First-principles data

| Formula | Case | Method | Remark | E(+2/+1) − EV, with EV of amorphous InGaZnO4 [eV] |
|---|---|---|---|---|
| Mg replacing Ga, with added H, close to the interface of the a-SiO2/a-InGaZnO4 heterostructure, model no. 2 | 3.9 Å into the amorphous InGaZnO4 from interface 1 | HSE06 | one site in one model; a metastable level; this method missed its lab check | 1.57 |